First-principles data

Q: What does r2SCAN+rVV10 give for amorphous TiO<sub>2</sub>–Nb<sub>2</sub>O<sub>5</sub>–SiO<sub>2</sub>–Al<sub>2</sub>O<sub>3</sub> (49 mol% TiO<sub>2</sub>, 18.7 mol% Nb<sub>2</sub>O<sub>5</sub>, 21.9 mol% SiO<sub>2</sub>, 10.3 mol% Al<sub>2</sub>O<sub>3</sub>) (remark: a learned potential made the glass)?
A: The specific heat capacity in the harmonic approximation at 100 K is 0.228 kJ/(kg K), the specific heat capacity in the harmonic approximation at 150 K is 0.359 kJ/(kg K), the specific heat capacity in the harmonic approximation at 200 K is 0.464 kJ/(kg K), the specific heat capacity in the harmonic approximation at 250 K is 0.546 kJ/(kg K), the specific heat capacity in the harmonic approximation at 300 K is 0.609 kJ/(kg K) and the specific heat capacity in the harmonic approximation at 400 K is 0.696 kJ/(kg K).

Q: What does r2SCAN+rVV10 give for amorphous SiO<sub>2</sub>–Al<sub>2</sub>O<sub>3</sub>–P<sub>2</sub>O<sub>5</sub> (66.7 mol% SiO<sub>2</sub>, 16.7 mol% Al<sub>2</sub>O<sub>3</sub>, 16.7 mol% P<sub>2</sub>O<sub>5</sub>) (remark: a learned potential made the glass)?
A: The specific heat capacity in the harmonic approximation at 500 K is 0.970 kJ/(kg K) and the specific heat capacity in the harmonic approximation at 600 K is 1.03 kJ/(kg K).

Task: estimate the r2SCAN+rVV10 result for amorphous SiO<sub>2</sub>–La<sub>2</sub>O<sub>3</sub>–TeO<sub>2</sub> (38.7 mol% SiO<sub>2</sub>, 7.5 mol% La<sub>2</sub>O<sub>3</sub>, 53.8 mol% TeO<sub>2</sub>) (remark: a learned potential made the glass).
Answer: specific heat capacity in the harmonic approximation at 500 K 0.508 kJ/(kg K) and specific heat capacity in the harmonic approximation at 600 K 0.528 kJ/(kg K)

Q: What does r2SCAN+rVV10 give for amorphous In88Si6Zn6 oxide (remark: a learned potential made the glass)?
A: The specific heat capacity in the harmonic approximation at 100 K is 0.170 kJ/(kg K), the specific heat capacity in the harmonic approximation at 150 K is 0.246 kJ/(kg K), the specific heat capacity in the harmonic approximation at 200 K is 0.303 kJ/(kg K), the specific heat capacity in the harmonic approximation at 250 K is 0.344 kJ/(kg K), the specific heat capacity in the harmonic approximation at 300 K is 0.374 kJ/(kg K) and the specific heat capacity in the harmonic approximation at 400 K is 0.411 kJ/(kg K).

Q: What does r2SCAN+rVV10 give for amorphous Ge<sub>30</sub>Sb<sub>8</sub>Te<sub>27</sub>Se<sub>35</sub> (at.%) (remark: a learned potential made the glass)?
A: The specific heat capacity in the harmonic approximation at 500 K is 0.262 kJ/(kg K) and the specific heat capacity in the harmonic approximation at 600 K is 0.264 kJ/(kg K).

Task: estimate the r2SCAN+rVV10 result for amorphous Zr77Zn13Nb5Te5 oxide (remark: a learned potential made the glass).
Answer: specific heat capacity in the harmonic approximation at 500 K 0.539 kJ/(kg K) and specific heat capacity in the harmonic approximation at 600 K 0.556 kJ/(kg K)

Task: estimate the r2SCAN+rVV10 result for amorphous HfO<sub>2</sub>–Al<sub>2</sub>O<sub>3</sub>–ZrO<sub>2</sub>–BaO (65.2 mol% HfO<sub>2</sub>, 8.7 mol% Al<sub>2</sub>O<sub>3</sub>, 17.4 mol% ZrO<sub>2</sub>, 8.7 mol% BaO) (remark: a learned potential made the glass).
Answer: specific heat capacity in the harmonic approximation at 500 K 0.379 kJ/(kg K) and specific heat capacity in the harmonic approximation at 600 K 0.392 kJ/(kg K)

Q: What does r2SCAN+rVV10 give for amorphous Si<sub>0.92</sub>Ca<sub>0.08</sub>O<sub>0.33</sub>N<sub>1.06</sub> (remark: a learned potential made the glass)?
A: The specific heat capacity in the harmonic approximation at 100 K is 0.186 kJ/(kg K), the specific heat capacity in the harmonic approximation at 150 K is 0.336 kJ/(kg K), the specific heat capacity in the harmonic approximation at 200 K is 0.473 kJ/(kg K), the specific heat capacity in the harmonic approximation at 250 K is 0.593 kJ/(kg K), the specific heat capacity in the harmonic approximation at 300 K is 0.694 kJ/(kg K) and the specific heat capacity in the harmonic approximation at 400 K is 0.845 kJ/(kg K).

Q: What does r2SCAN+rVV10 give for amorphous Nb<sub>2</sub>O<sub>5</sub>–La<sub>2</sub>O<sub>3</sub> (57 mol% Nb<sub>2</sub>O<sub>5</sub>, 43 mol% La<sub>2</sub>O<sub>3</sub>) (remark: a learned potential made the glass)?
A: The specific heat capacity in the harmonic approximation at 500 K is 0.471 kJ/(kg K) and the specific heat capacity in the harmonic approximation at 600 K is 0.486 kJ/(kg K).

Q: What does r2SCAN+rVV10 give for amorphous SiO<sub>2</sub>–Al<sub>2</sub>O<sub>3</sub>–B<sub>2</sub>O<sub>3</sub> (72.6 mol% SiO<sub>2</sub>, 24.2 mol% Al<sub>2</sub>O<sub>3</sub>, 3.2 mol% B<sub>2</sub>O<sub>3</sub>) (remark: a learned potential made the glass)?
A: The specific heat capacity in the harmonic approximation at 500 K is 0.995 kJ/(kg K) and the specific heat capacity in the harmonic approximation at 600 K is 1.06 kJ/(kg K).

Task: estimate the r2SCAN result for amorphous Co67Fe21Hf12 (remark: a learned potential made the glass; some cells are partly ordered).
Answer: specific heat capacity in the harmonic approximation at 500 K 0.334 kJ/(kg K) and specific heat capacity in the harmonic approximation at 600 K 0.336 kJ/(kg K)

Q: What does r2SCAN give for amorphous Co<sub>85</sub>B<sub>15</sub> (at.%) (remark: a learned potential made the glass)?
A: The specific heat capacity in the harmonic approximation at 500 K is 0.458 kJ/(kg K) and the specific heat capacity in the harmonic approximation at 600 K is 0.465 kJ/(kg K).

Task: estimate the r2SCAN+rVV10 result for amorphous Ge<sub>5</sub>Te<sub>89</sub>Se<sub>6</sub> (at.%) (remark: a learned potential made the glass).
Answer: specific heat capacity in the harmonic approximation at 100 K 0.172 kJ/(kg K), specific heat capacity in the harmonic approximation at 150 K 0.188 kJ/(kg K), specific heat capacity in the harmonic approximation at 200 K 0.195 kJ/(kg K), specific heat capacity in the harmonic approximation at 250 K 0.198 kJ/(kg K), specific heat capacity in the harmonic approximation at 300 K 0.200 kJ/(kg K) and specific heat capacity in the harmonic approximation at 400 K 0.202 kJ/(kg K)

Task: estimate the r2SCAN+rVV10 result for amorphous Ge<sub>28</sub>Si<sub>6</sub>Sb<sub>29</sub>S<sub>37</sub> (at.%) (remark: a learned potential made the glass).
Answer: specific heat capacity in the harmonic approximation at 500 K 0.348 kJ/(kg K) and specific heat capacity in the harmonic approximation at 600 K 0.352 kJ/(kg K)

Q: What does r2SCAN+rVV10 give for amorphous Si<sub>0.57</sub>B<sub>0.33</sub>Al<sub>0.1</sub>O<sub>1.39</sub>N<sub>0.26</sub> (remark: a learned potential made the glass; the cells have voids)?
A: The specific heat capacity in the harmonic approximation at 500 K is 1.04 kJ/(kg K) and the specific heat capacity in the harmonic approximation at 600 K is 1.12 kJ/(kg K).

Q: What does r2SCAN+rVV10 give for amorphous Si79N14H7 at 2.344 g/cm³ (remark: a learned potential made the glass)?
A: The specific heat capacity in the harmonic approximation at 100 K is 0.280 kJ/(kg K), the specific heat capacity in the harmonic approximation at 150 K is 0.449 kJ/(kg K), the specific heat capacity in the harmonic approximation at 200 K is 0.580 kJ/(kg K), the specific heat capacity in the harmonic approximation at 250 K is 0.676 kJ/(kg K), the specific heat capacity in the harmonic approximation at 300 K is 0.746 kJ/(kg K) and the specific heat capacity in the harmonic approximation at 400 K is 0.837 kJ/(kg K).

Task: estimate the r2SCAN+rVV10 result for amorphous H<sub>24</sub>Si<sub>76</sub> (2.129 g/cc) (remark: a learned potential made the glass).
Answer: specific heat capacity in the harmonic approximation at 500 K 0.960 kJ/(kg K) and specific heat capacity in the harmonic approximation at 600 K 0.998 kJ/(kg K)

Q: What does r2SCAN+rVV10 give for amorphous TiO<sub>2</sub>–Bi<sub>2</sub>O<sub>3</sub> (90.7 mol% TiO<sub>2</sub>, 9.3 mol% Bi<sub>2</sub>O<sub>3</sub>) (remark: a learned potential made the glass)?
A: The specific heat capacity in the harmonic approximation at 500 K is 0.606 kJ/(kg K) and the specific heat capacity in the harmonic approximation at 600 K is 0.628 kJ/(kg K).

Q: What does r2SCAN+rVV10 give for amorphous SiO<sub>2</sub>–Al<sub>2</sub>O<sub>3</sub>–B<sub>2</sub>O<sub>3</sub> (76.5 mol% SiO<sub>2</sub>, 19.1 mol% Al<sub>2</sub>O<sub>3</sub>, 4.3 mol% B<sub>2</sub>O<sub>3</sub>) (remark: a learned potential made the glass)?
A: The specific heat capacity in the harmonic approximation at 500 K is 0.994 kJ/(kg K) and the specific heat capacity in the harmonic approximation at 600 K is 1.06 kJ/(kg K).

Q: What does r2SCAN give for amorphous W<sub>56</sub>Mo<sub>5</sub>N<sub>39</sub> (at.%) (remark: a learned potential made the glass)?
A: The specific heat capacity in the harmonic approximation at 500 K is 0.202 kJ/(kg K) and the specific heat capacity in the harmonic approximation at 600 K is 0.207 kJ/(kg K).

Task: estimate the r2SCAN+rVV10 result for amorphous Ta<sub>2</sub>O<sub>5</sub>–TiO<sub>2</sub>–ZrO<sub>2</sub> (57.5 mol% Ta<sub>2</sub>O<sub>5</sub>, 29.9 mol% TiO<sub>2</sub>, 12.6 mol% ZrO<sub>2</sub>) (remark: a learned potential made the glass).
Answer: specific heat capacity in the harmonic approximation at 500 K 0.395 kJ/(kg K) and specific heat capacity in the harmonic approximation at 600 K 0.410 kJ/(kg K)

Q: What does r2SCAN give for amorphous Fe<sub>64</sub>Co<sub>18</sub>B<sub>10</sub>P<sub>8</sub> (at.%) (remark: a learned potential made the glass)?
A: The specific heat capacity in the harmonic approximation at 500 K is 0.477 kJ/(kg K) and the specific heat capacity in the harmonic approximation at 600 K is 0.484 kJ/(kg K).

Task: estimate the r2SCAN+rVV10 result for amorphous HfO<sub>2</sub>–SiO<sub>2</sub>–BaO–Al<sub>2</sub>O<sub>3</sub> (69.1 mol% HfO<sub>2</sub>, 14.4 mol% SiO<sub>2</sub>, 13.4 mol% BaO, 3.1 mol% Al<sub>2</sub>O<sub>3</sub>) (remark: a learned potential made the glass).
Answer: specific heat capacity in the harmonic approximation at 100 K 0.133 kJ/(kg K), specific heat capacity in the harmonic approximation at 150 K 0.192 kJ/(kg K), specific heat capacity in the harmonic approximation at 200 K 0.240 kJ/(kg K), specific heat capacity in the harmonic approximation at 250 K 0.276 kJ/(kg K), specific heat capacity in the harmonic approximation at 300 K 0.303 kJ/(kg K) and specific heat capacity in the harmonic approximation at 400 K 0.339 kJ/(kg K)

Task: estimate the r2SCAN+rVV10 result for amorphous As<sub>46</sub>Te<sub>54</sub> (at.%) (remark: a learned potential made the glass).
Answer: specific heat capacity in the harmonic approximation at 500 K 0.238 kJ/(kg K) and specific heat capacity in the harmonic approximation at 600 K 0.239 kJ/(kg K)

Task: estimate the r2SCAN+rVV10 result for amorphous N31H26Si23C20 at 2.621 g/cm³ (remark: a learned potential made the glass).
Answer: specific heat capacity in the harmonic approximation at 500 K 1.19 kJ/(kg K) and specific heat capacity in the harmonic approximation at 600 K 1.30 kJ/(kg K)

Task: estimate the r2SCAN result for amorphous Fe<sub>66</sub>Co<sub>14</sub>W<sub>10</sub>P<sub>10</sub> (at.%) (remark: a learned potential made the glass; some cells are partly ordered).
Answer: specific heat capacity in the harmonic approximation at 100 K 0.203 kJ/(kg K), specific heat capacity in the harmonic approximation at 150 K 0.273 kJ/(kg K), specific heat capacity in the harmonic approximation at 200 K 0.310 kJ/(kg K), specific heat capacity in the harmonic approximation at 250 K 0.331 kJ/(kg K), specific heat capacity in the harmonic approximation at 300 K 0.343 kJ/(kg K) and specific heat capacity in the harmonic approximation at 400 K 0.356 kJ/(kg K)

Q: What does r2SCAN+rVV10 give for amorphous ZnO–SnO<sub>2</sub>–MgO (40 mol% ZnO, 39 mol% SnO<sub>2</sub>, 21 mol% MgO) (remark: a learned potential made the glass)?
A: The specific heat capacity in the harmonic approximation at 100 K is 0.193 kJ/(kg K), the specific heat capacity in the harmonic approximation at 150 K is 0.291 kJ/(kg K), the specific heat capacity in the harmonic approximation at 200 K is 0.366 kJ/(kg K), the specific heat capacity in the harmonic approximation at 250 K is 0.422 kJ/(kg K), the specific heat capacity in the harmonic approximation at 300 K is 0.462 kJ/(kg K) and the specific heat capacity in the harmonic approximation at 400 K is 0.511 kJ/(kg K).

Task: estimate the r2SCAN+rVV10 result for amorphous SnO<sub>2</sub>–In<sub>2</sub>O<sub>3</sub>–WO<sub>3</sub>–ZnO (57.8 mol% SnO<sub>2</sub>, 11.1 mol% In<sub>2</sub>O<sub>3</sub>, 20 mol% WO<sub>3</sub>, 11.1 mol% ZnO) (remark: a learned potential made the glass).
Answer: specific heat capacity in the harmonic approximation at 500 K 0.423 kJ/(kg K) and specific heat capacity in the harmonic approximation at 600 K 0.438 kJ/(kg K)

Task: estimate the r2SCAN+rVV10 result for amorphous Si38Se62 (remark: a learned potential made the glass).
Answer: specific heat capacity in the harmonic approximation at 500 K 0.398 kJ/(kg K) and specific heat capacity in the harmonic approximation at 600 K 0.404 kJ/(kg K)

Q: What does r2SCAN+rVV10 give for amorphous As<sub>35</sub>Sb<sub>12</sub>Te<sub>53</sub> (at.%) (remark: a learned potential made the glass)?
A: The specific heat capacity in the harmonic approximation at 100 K is 0.182 kJ/(kg K), the specific heat capacity in the harmonic approximation at 150 K is 0.205 kJ/(kg K), the specific heat capacity in the harmonic approximation at 200 K is 0.215 kJ/(kg K), the specific heat capacity in the harmonic approximation at 250 K is 0.220 kJ/(kg K), the specific heat capacity in the harmonic approximation at 300 K is 0.223 kJ/(kg K) and the specific heat capacity in the harmonic approximation at 400 K is 0.226 kJ/(kg K).

Q: What does r2SCAN+rVV10 give for amorphous Si62Al38 oxynitride with 62% N (remark: a learned potential made the glass)?
A: The specific heat capacity in the harmonic approximation at 500 K is 0.977 kJ/(kg K) and the specific heat capacity in the harmonic approximation at 600 K is 1.04 kJ/(kg K).

Q: What does r2SCAN+rVV10 give for amorphous As<sub>50</sub>Te<sub>50</sub> (remark: a learned potential made the glass)?
A: The specific heat capacity in the harmonic approximation at 500 K is 0.243 kJ/(kg K) and the specific heat capacity in the harmonic approximation at 600 K is 0.244 kJ/(kg K).